1. H at an interstitial site in amorphous In-Sn oxide (In:Sn = 9:1 at. ratio), model 4 (153 atoms/cell): r²SCAN + transition-state theory (remark: a learned potential made the glass; the activation energy is too high, to judge by measurements on In-Ga-Zn oxides) activation energy for defect diffusion (charge +1, 100–400 °C) 1.10 eV, base-10 logarithm of the diffusivity prefactor D0 in cm²/s in the +1 charge state, 100–400 °C -2.7
2. cubic Y2O3 (space group Ia-3), Cl on O's site, charge -1, spin 1, about C1 symmetry, nucleus: Y with 5 O at 2.17 to 2.38 Å and 1 Cl at 2.64 Å, 3.96 Å from the atom with the most spin: DD-PBE0 on HSE06 geometries (remark: hardly checked against measurements for such a metal; the orbital term is left out, and may be large; the isotropic part lacks core polarization) ⁸⁹Y isotropic hyperfine coupling constant -36.4 MHz, anisotropic ⁸⁹Y hyperfine parameter b (A∥ = a + 2b) -1.94 MHz
3. amorphous Ga-Zn oxide (Ga:Zn = 5:1), Zn atom (bonded to 4 O; to 5 O without the defect; 3.66 Å from the defect) at an O vacancy (charge 0; the missing O was bonded to 3 Ga; nearest metals Ga at 1.6 Å, Ga at 1.6 Å, Ga at 2.9 Å, Zn at 3.7 Å and Ga at 3.7 Å): r2SCAN meta-GGA (remark: not checked against measurements; a learned potential made the glass; with the core hole its sign may differ) initial-state Zn 1s core-level binding energy shift relative to the Zn average in the defect-free film 0.17 eV, Zn 1s binding energy shift without final-state effects, relative to the same atom in the absence of the defect -0.02 eV
4. PtAl2 (platinum dialuminide) (space group Fm-3m), C1 fluorite lattice, fully relaxed shear along [-1-12] on the (111) plane: DFT (PBEsol) shear component of the Cauchy stress at an imposed shear strain of 1.4% 0.51 GPa, shear component of the Cauchy stress at an imposed shear strain of 3.5% 1.22 GPa, shear component of the Cauchy stress at an imposed shear strain of 7% 2.04 GPa, shear component of the Cauchy stress at an imposed shear strain of 8.8% 2.27 GPa
5. isolated Ga adatom on Cu(100): transition-state theory on RPBE with r²SCAN+rVV10's prefactor (remark: the same calculation in r2SCAN+rVV10 missed its lab check on barriers) single-path hopping rate in the most favourable direction at 25 °C 1.5e+07 s⁻¹, single-path hopping rate in the most favourable direction at 100 °C 1.9e+08 s⁻¹, single-path hopping rate in the most favourable direction at 250 °C 3.3e+09 s⁻¹, single-path hopping rate in the most favourable direction at 400 °C 1.6e+10 s⁻¹
6. Al2Ti (space group Cmmm), Cl at a vacancy of Ti near Ti on Al's site, replacing one 4j Al atom, with the a axis shorter than b: LAK + defect scattering theory (remark: not checked against measurements) isotropic average of the dilute-limit defect resistivity per at.% 88.5 μΩ cm per at.%
7. Ta4N5 (space group I4/m), Ga substitutional on N, lowest-energy inequivalent site, rich limits bounded by the elemental phases or spontaneous vacancy formation, competing compounds not considered: RPBE on r²SCAN geometries (remark: not checked against measurements) defect formation energy of dissolved Ga, Ta-rich chemical potentials, bulk Ga reference 2.75 eV, defect formation energy of dissolved Ga, N-rich chemical potentials, bulk Ga reference 4.16 eV
8. ordered Hf0.5Zr0.5O2 (space group Pc), Si substitutional on Hf, total magnetic moment 0 μB for q = 0 and 1 μB for q = -1, metastable configuration at q = 0: HISS offset ΔQ of the potential energy curve minima for charge states 0 and -1 5.30 amu^½ Å, largest single-atom relaxation between charge states 0 and -1 0.68 Å
9. entrance-channel complex of the gas-phase MoOCl4 + PH3 → MoO(PH2)Cl3 + HCl protolysis, calculated as a singlet: ωB97M-V//ωB97X-D3(BJ) (remark: not checked against measurements) enthalpy relative to the separated reactants at 298 K -34.0 kJ mol⁻¹
10. monoclinic zirconium oxide, complex of a Cl substitutional on O and an interstitial H atom, charge -1, spin 1/2, on the O site with 3 Zr at a mean 2.09 Å, about C1 symmetry, nucleus: Zr with 6 O at 2.04 to 2.38 Å, 1 H at 2.11 Å and 1 Cl at 2.73 Å, 3.56 Å from the atom with the most spin: r²SCAN on HSE06 geometries (remark: hardly checked against measurements for such a metal; the orbital term is left out, and may be large; the isotropic part lacks core polarization; in a test radical the isotropic part was over 25% off the all-electron value) ⁹¹Zr anisotropic hyperfine coupling constant b (A∥ = a + 2b) 0.83 MHz
11. gaseous SiCl(OSiH3), name: chloro(siloxo)silicon: binary-encounter-Bethe (BEB) theory on G0W0 levels//ωB97X-D3(BJ) (remark: not checked against measurements) σ_ion (total, electron impact, 12 eV) 0.346 Å², σ_ion (total, electron impact, 15 eV) 1.87 Å², σ_ion (total, electron impact, 20 eV) 4.89 Å², σ_ion (total, electron impact, 30 eV) 8.93 Å², σ_ion (total, electron impact, 50 eV) 11.9 Å², σ_ion (total, electron impact, 70 eV) 12.3 Å²
12. N dangling bond backed by three Al, with the N replaced by Se, near the Al2O3/Al0.25Ga0.75N(0001) interface, N-face Al0.25Ga0.75N(000-1)/Al2O3, interface no. 2, 1.3 Å on the Al0.25Ga0.75N side: HSE06 hybrid DFT (remark: one site in one model) net spin polarization N↑ − N↓ in charge state 0 0.00 μ_B, d_min of the Se atom (bond to Al, q = 0) 2.331 Å, IAO charge of the Se atom, charge state 0 -0.19 e